According to RPBE//r²SCAN+rVV10, the reaction N-MoCl4* + NH3 + NH3 → N-MoCl3(NH2)* + NH3·HCl (co-reactant's ligand exchange; following N-H* + MoCl5 → N-MoCl4* + HCl; the grafted Mo is bonded to one N of the surface; one surface proton has also moved) on beta-Si3N4 (0001) surface, 6.0 NH2/nm² + 6.0 NH/nm² (periodic surface cell, 1.50 nm²) (remark: not checked against measurements) has an energy of co-adsorbing both molecules ahead of reaction (negative when bound) of -0.46 eV and an energy of reaction from isolated reactants to adsorbed products, before any product desorbs of 0.01 eV.
According to rev-vdW-DF2//r²SCAN+rVV10, the etch step (*O)2Si(CH3)2 + HF(g) + HF(g) → (*O)SiF(CH3)2 + *OH + HF(g) (HF breaking the Si-O back bond, with a second HF as the proton's relay) on a-SiO2 with 4.1 Si-CH3 groups/nm² (at the Si atom initially bonded to two O (1.64, 1.65 Å) and two C (1.84, 1.85 Å), 1.65 Å bond cleaved, 1.45 nm² surface cell) (remark: not checked against measurements; one patch of a glass that a learned potential made; one site of one small amorphous model) has a simultaneous adsorption energy of both reactant molecules (below zero when bound) of -0.88 eV and a ΔE_rxn (separated reactants → separated products, best site found) of -1.27 eV.
According to rev-vdW-DF2//r²SCAN+rVV10, the etch step (*Si)2(*SiH)Si(NH2) + HF(g) + H2O(g) → (*Si)2SiF(NH2) + *SiH2 + H2O(g) (HF breaking the Si-Si dimer bond, with H2O as the proton's relay) on NH2/H-terminated Si(100)-(2×1) (one of each per dimer, all NH2 on one side of the row) (supercell cross-section 1.18 nm²) (remark: not checked against measurements) has a simultaneous adsorption energy of both reactant molecules (below zero when bound) of -1.27 eV, a relative energy of the separated products (separated reactants = 0) of -1.40 eV, a ΔE_rxn from isolated reactants to adsorbed products (before desorption) of -1.77 eV and a desorption energy of the gas-phase product of 0.37 eV.
At the HSE06-D3(BJ)//r²SCAN+rVV10 with a ωB97M-V cluster correction level, the etch step (*Ge)(*GeH)2GeH + HF(g) + NH3(g) → (*Ge)(*GeH)2GeF + H2(g) + NH3(g) (HF replacing H, with NH3 as the proton's relay) on Ge(110), with one H on each top Ge atom (1.36 nm² cell) (remark: not checked against measurements) shows a simultaneous adsorption energy of both reactant molecules (below zero when bound) of -0.81 eV, a relative energy of the separated products (separated reactants = 0) of -0.32 eV, a ΔE_rxn from isolated reactants to adsorbed products (before desorption) of -0.63 eV and an energy change on desorption of both gaseous product molecules of 0.31 eV.